SiO2 (space group P6222), +1.5% uniaxial strain along [1-100], other dimensions held / MACE-MPA-0 (machine-learned potential) / strain energy 1.992 meV per atom / uniaxial normal stress (compression negative) 3.031 GPa